At the HSE level, Bi2IBr (C2/m, #12) (remark: doubtful: it includes the strain energy of another functional's geometry) shows a ΔH_mix relative to BiI (C2/m) and BiBr (C2/m) of -2.443 meV atom⁻¹.